First-principles data

We ran r²SCAN on tantalum aluminum carbide (Ta₂Al₂C) in P-3m1 and found that its density is 9.52 g/cm³, its energy above competing phases is 181 meV/atom, its cohesive energy is 6.50 eV/atom and its states at Fermi level is 0.58 per eV per atom. We ran a learned potential, on slabs that it relaxed and DFT didn't on the Nd-Co-Sn compound NdCo₄Sn₆ in I-42m (face: (0 0 1)) and found that its mean surface energy of the equilibrium shape, from slabs that a learned potential relaxed and DFT didn't is 1.33 J/m², its share of the equilibrium shape on its main form of face, from slabs that a learned potential relaxed and DFT didn't is 18 %, its flatness of the equilibrium shape, from slabs that a learned potential relaxed and DFT didn't is 1, its elongation of the equilibrium shape, from slabs that a learned potential relaxed and DFT didn't is 1, its sphericity of the equilibrium shape, from slabs that a learned potential relaxed and DFT didn't is 0.98 and its share of the equilibrium shape on {001}, from slabs that a learned potential relaxed and DFT didn't is 11 %. When NaFeAs2O7 in P21/c is calculated with r2SCAN+U, the formation energy is -1.65 eV/atom. When the (211) surface of Gd2Ru2O7 in Fd-3m (on: cation) is calculated with r²SCAN (remark: with the NH3 split), the adsorption energy of NH3 on a metal or metalloid ion is -2.11 eV and the adsorption energy of H2O on a metal or metalloid ion less that of NH3 is 0.57 eV. When the (110) face of Ca5 Ge2 N6 in C2/c is calculated with r2SCAN+rVV10, the surface energy is 1.21 J/m2. We ran r²SCAN on AcAs5 in P21/m and found that its calculated band gap is 0.22 eV. When Cs_Sr in Ruddlesden–Popper Sr₄Ti₃O₁₀ is calculated with the study of a defect (r2SCAN, against HSE06's band edges), the defect's formation energy in mid-gap, under the growth that favours it is 1.69 eV. When S2 Sb2 Te1 in R3m is calculated with the study of doping limits (r2SCAN+rVV10, against HSE06's band edges), the n-type doping limit below the conduction-band bottom is 0.513 eV and the p-type doping limit above the valence-band top is 0.42 eV.